First-principles data

Compound & Space group & Case & Theory & Calculated band gap [eV] \\
\hline
In$_2$N$_4$ScY & Cm & +2% biaxial strain in the (100) plane & PBEsol0 & 2.53 \\